Simulation summary

Formula; Symmetry; Case; Method; Remark; Result
MoO₃(010) (α phase, bare surface); -; ligand transfer O* + Hacac → O-H* + acac*, which hands acac to a top Mo atom (originally bonded to 6 O), simulation cell with a 1.29 nm² cross-section parallel to the surface; r2SCAN+rVV10; "not checked against measurements; the slab may be too thin"; "energy of adsorption before the reaction step (negative if bound) -0.41 eV; reaction energy relative to the separated reactants 0.01 eV; product energy relative to the isolated reactants, at the most favourable site found -0.19 eV"
amorphous GaZnO_x (Ga/Zn = 1/1); -; "Ga atom (neighbours O at 1.80, 1.83 and 1.87 Å; nearest metal Zn at 2.65 Å; 1.49 Å from the defect) with the most spin in its sphere at an O vacancy (charge +1; the missing O was bonded to 1 Ga and 2 Zn; nearest metals Ga at 1.5 Å, Zn at 2.1 Å, Zn at 2.2 Å, Ga at 2.9 Å and Ga at 3.2 Å)"; DFT (r2SCAN); "not checked against measurements; a learned potential made the glass; this method's Ga and In couplings were 30 to 70% too small in two measured radicals; the isotropic part lacks core polarization; this form is never the stable one in HSE06"; "isotropic average Tr(A)/3 of the ⁶⁹Ga hyperfine tensor 1083 MHz; ⁶⁹Ga principal HFCC (smallest in magnitude) 1022 MHz; intermediate-magnitude ⁶⁹Ga A-tensor principal component 1030 MHz; largest-magnitude ⁶⁹Ga A-tensor principal component 1197 MHz"
interstitial O₂ molecule in a-InGaZnO of composition In:Ga:Zn = 2:1:1; -; located by a void, where at net charge 0 it sits as triplet molecular O₂, one end forming a 2.43 Å In–O bond and the other O free of metal bonds, electron chemical potential at the CBM, referred to gaseous O₂; hybrid DFT (HSE06); "a learned potential made the glass; not checked against measurements, and a related check on crystals missed; without dispersion; one site in one model"; "E^f (q = 0) 1.18 eV; E^f (q = -1) 0.34 eV; E^f (q = -2) 0.08 eV"
the aqueous cleavage of the Si-Si bond of SiH2(OH)-Si(OH)3 (a cluster model of silicon) by OH⁻; -; 3 further explicit waters, etchant at 1 mol/L, associative path; ωB97M-V/SMD//B3LYP-D4; this method missed its lab check; "electronic part (gas phase) of the Gibbs activation barrier at 25 °C 42.5 kJ mol⁻¹; implicit solvation term in ΔG‡ (25 °C) 12.9 kJ mol⁻¹; zero-point component ΔE_ZPE of the Gibbs activation energy at 25 °C -4.0 kJ mol⁻¹; thermal enthalpy term in the activation free energy at 25 °C 1.6 kJ mol⁻¹; entropic component of the activation free energy (−TΔS, 25 °C) -6.9 kJ mol⁻¹"
a-SiOₓ (x = 1.5, Si₄₄O₆₆ model); -; reaction Si-Si + H2O → Si-OH + H-Si of one molecule with one Si-Si bond, reaction at one typical bond 2.33 Å long, with 3 O and 1 Si around the attacked silicon and 1 O and 3 Si around the outgoing one, whose remaining bonds lie 104°, 108° and 114° from the reacting bond; r2SCAN+rVV10; the glass is a bond-switching model; "ZPE correction to the energy of the unreacted molecule next to the bond (relative to the free gas and bare glass) 0.10 eV; ZPE-corrected minus uncorrected reaction energy (both measured from the free gas and the empty glass) 0.05 eV"
gas-phase reaction Sb(SiH3)3 → Sb(SiH3)2 + SiH3; -; -; PBE0-D3(BJ); -; "BDE at 298 K 248.6 kJ mol⁻¹; reaction entropy ΔS_r (298 K, 1 bar) 166 J/(mol K)"
amorphous InGaO_x (In/Ga = 1/5); -; "O atom (bonded to 2 In and 2 Ga; 2.47 Å from the defect) at an O vacancy holding two H (charge 0; as two H on metals; the missing O was bonded to 1 In and 3 Ga; nearest metals Ga at 2.1 Å, Ga at 2.1 Å, In at 2.3 Å, Ga at 2.8 Å and In at 3.5 Å)"; HSE06 on r2SCAN geometries; "such values missed their lab check; a learned potential made the glass"; oxygen-17 quadrupolar coupling C_Q -3.44 MHz
SiGe; F-43m; lattice Ge atom given an initial recoil energy, PKA bonded to 4 Si, 144-atom supercell, T = 0 K, recoil about 3° off [111] and 68° from the direction to a bonded neighbor, impact parameter 2.1 Å with the Si atom 4.1 Å ahead, single trajectory at a PKA energy of 13.1 eV; r2SCAN molecular dynamics; -; "PE at 6.85 fs, referenced to the perfect lattice 0.69 eV; PE at 8.8 fs, referenced to the perfect lattice 1.00 eV; PE at 12.8 fs, referenced to the perfect lattice 1.64 eV; PE at 19.03 fs, referenced to the perfect lattice 2.53 eV; PE at 27.81 fs, referenced to the perfect lattice 3.83 eV; PE at 39.89 fs, referenced to the perfect lattice 5.96 eV"
F/NiSi(010) (coverage 10.6 atoms nm⁻², clean starting surface, Pnma cell with b shortest); -; simulation cell with a 1.13 nm² cross-section parallel to the surface; r2SCAN+rVV10; "a rebuilt layer, which a real surface needn't reach; the starting surface has a lower form"; "average Bader charge before modification on lifted surface Si bonded to 3 added F 0.28 e; mean Bader charge of lifted surface Si bonded to 3 F from the added atoms, after modification 2.52 e; avg. Si–Ni backbond length, pre-modification (only bonds left intact, raised surface Si with 3 added F attached) 2.343 Å; average post-modification Si–Ni bond distance over the unbroken backbonds of lifted surface Si coordinated to 3 added F 2.221 Å"
polar orthorhombic (Pca21) ZrO2 with Cr on 12.5% of the cation sites and compensating vacancies on 3.12% of the O sites; -; stress-free, one quasi-random Zr28Cr4O62 cell, uniform polarization reversal with the polar and spacer layers swapping roles; r2SCAN+rVV10; -; "mean anion shift relative to the cation sublattice 0.471 Å; effective charge per anion over the polarization reversal path -1.95 e"
InGaZnO₄ (amorphous, low density, 4.75 g/cm³); -; "Ga atom (bonded to 4 O; 3.93 Å from the defect) at interstitial H (charge +1; as a hydroxyl; nearest metals Zn at 2.4 Å, In at 2.5 Å, Zn at 2.8 Å, Zn at 2.9 Å and Ga at 3.2 Å)"; DFT (r2SCAN); "such values missed their lab check; a learned potential made the glass; includes a lasting rearrangement of the glass"; "⁷¹Ga QCC (C_Q) 17.2 MHz; asymmetry η_Q of the quadrupole coupling tensor 0.72"
HF-induced splitting of SiH(OH)₂-GeH₃ (SiGe model cluster) at its Si–Ge bond under aqueous conditions; -; 3 extra explicit H2O, [etchant] = 1 M, associative pathway; r2SCAN-D4/SMD//B3LYP-D4; this method missed its lab check; "ΔG(separated reactants → reactant complex) at 25 °C 12.7 kJ mol⁻¹; first transition-state Gibbs energy referenced to infinitely separated reactants (silicon–fluorine bond formation and 2 hydrogen transfers, 25 °C) 44.3 kJ mol⁻¹; free-energy difference at 25 °C (first intermediate, an adduct, minus separated reactants) 42.6 kJ mol⁻¹; ΔG(isolated reactants → transition state 2) for cleavage of the Si–Ge bond at 25 °C 47.9 kJ mol⁻¹; Gibbs free energy of the second intermediate (bond cleaved, new group on the central atom) relative to the separated reactants at 25 °C 21.5 kJ mol⁻¹; Gibbs energy ΔG of the post-reactive complex relative to the reactants at infinite separation (25 °C) -101.3 kJ mol⁻¹"
non-polar orthorhombic (Pbcn) HfO2 with Ba on 3.12% of the cation sites and compensating vacancies on 1.56% of the O sites; -; stress-free, one quasi-random Hf31BaO63 cell; HSE06 on r2SCAN+rVV10 geometries; not checked against measurements; "HOMO offset relative to the polar orthorhombic Pca2_1 phase, with levels aligned at the anions -0.27 eV; ΔE_C relative to the polar Pca21 phase (aligned at the anions) -0.23 eV"
MoO₂Cl₂(ads) on Si-terminated t-MoSi₂(112) (O precoverage = 12.1 nm⁻²); -; 1.24 nm² of surface per periodic cell; optB88-vdW//rev-vdW-DF2; "the same calculation in rev-vdW-DF2 missed its lab check on clean surfaces; the surface itself rearranges; an adsorbed state may be short-lived; it may split as it lands; the layer has a lower arrangement that the search missed; may include a further rebuilding of the surface; it binds differently on the clean surface"; adsorption energy relative to that on the clean surface (positive = destabilized) 1.43 eV
MoO₂I* on Mo(110); -; -; rev-vdW-DF2; "a bond is so stretched that an adsorbate may be little more than its pieces; some starts fell apart, so it may be short-lived"; "change in zero-point vibrational energy (ZPVE) upon adsorption 0.02 eV; q_Bader(ads) -2.11 e; work-function difference between the surface with and without the adsorbate, one adsorbate per 1.12 nm² -0.48 eV; highest-frequency harmonic mode of the adsorbate 459 cm^-1"
clean bixbyite In₂O₃(111) surface; -; "surface O atom (bonded to In, and to Mo of the adsorbate; 1.0 Å above the adsorbate-free surface's top heavy atom) beside reacted MoO2Cl2 (split into ClMoO2 (on In and O) and Cl (on In)), adsorbed at an areal density of 0.56/nm²"; r2SCAN+rVV10; other products may be lower; "r(O-In) 2.29 Å; O–Mo bond length to the adsorbate 1.74 Å"
amorphous phase of In-Ga-Zn-O with 3:1:2 cation stoichiometry; -; "Ga atom (bonded to 5 O; 3.80 Å from the defect) at an O vacancy (charge 0; the missing O was bonded to 1 In, 1 Ga and 2 Zn; nearest metals In at 1.4 Å, Zn at 1.8 Å, Zn at 2.6 Å, Ga at 3.0 Å and Ga at 3.6 Å)"; DFT (r2SCAN); "such values missed their lab check; a learned potential made the glass"; "⁷¹Ga QCC (C_Q) 13.3 MHz; asymmetry η_Q of the quadrupole coupling tensor 0.69"
peroxide defect (q = +2) formed by hole self-trapping in amorphous In-Zn oxide with In:Zn = 1:2; -; on atoms within a few Å of an O site at the top of the valence band, originally bonded to Zn at 1.89 Å, Zn at 2.00 Å, In at 2.17 Å, In at 2.51 Å; HSE06 (relaxed in HSE06); "a learned potential made the glass; not checked against measurements, and a related check on crystals missed; one site in one model; includes a lasting rearrangement of the glass"; "E_CBM - E(2+/0) 1.42 eV; E_CBM - E(2+/1+) 1.28 eV; E(2+/0) - E_VBM 0.65 eV; E(2+/1+) - E_VBM 0.79 eV"
the aqueous reaction NH2OH + W(O)2(OH)(OW(O)2(OH)) → W(O)2(OH)(ONH2) + W(O)2(OH)2; -; undissociated molecules at 1 mol/L in pure water, no explicit solvent; DLPNO-CCSD(T)/CBS//B3LYP-D4 plus ωB97M-V/SMD solvation; checked against only a few measurements; G(products) − G(reactants) at 25 °C -12.9 kJ mol⁻¹
InAl₇N₈; Cm; substitutional As impurity at the N site (As(N)), atomically ordered alloy, substitution at the 2a Wyckoff site, 4 neighbouring Al atoms, average site–Al distance 1.94 Å; hybrid DFT (HSE06); "a charge may not be stable; an unsure finite-size correction; the host's gap may be too narrow"; "E(6+/2+) - E_VBM 0.06 eV; E_CBM - E(6+/2+) 4.49 eV"
coincidence interface of tetragonal MoSi2(110) with Si-terminated 3C-SiC(111); -; 4:9 surface unit cells, twist angle 0.1°, in-plane strain in SiC of -2% and -2.3%; r2SCAN+rVV10; "the same calculation in r2SCAN missed its lab check; an idealized interface"; adhesion work 3.77 J/m^2
hydroxylated m-HfO₂(001) (7.6 bridging OH nm⁻²); -; reaction O-H* + AlMe2Cl → O-AlMeCl* + CH4 (first ligand exchange), cell cross-section 1.06 nm² parallel to the surface; r2SCAN+rVV10; -; "difference in zero-point energy between the transition state and the adsorbed state -0.10 eV; ZPE correction to the apparent activation barrier, measured from the separated reactants -0.05 eV; change in the pre-reaction adsorption energy on including ZPE 0.06 eV; zero-point vibrational energy (ZPVE) correction to the reaction energy between separated reactants and separated products 0.02 eV"
W vacancy in a stack of amorphous Al2O3 between W(110) electrodes with 6.2 more O per nm²; -; at interface 1, in the electrode monolayer next to the oxide, with 2 O–defect and 6 W–defect bonds, 8.8×10¹³ cm⁻²; DFT (r2SCAN); one site in one model; minimum W–W separation across the vacancy 2.55 Å
α-cristobalite SiO2(101) with 4.9 single silanols per nm²; -; band of the antisymmetric deformation of SiH3 bonded to O (2 modes per cell) at the reacting site after the step Hf-O-H* + SiH3(NiPr2) → Hf-O-SiH3* + HNiPr2 (earlier: HfCl4 binds at O-H and loses Cl as HCl, then H2O replaces the grafted group's Cl with OH, releasing HCl (three times)), 1.6 nm² cell; DFT (PBEsol); "not checked against measurements; the product may have lower forms"; out-of-plane IR intensity per cell 8.7 km/mol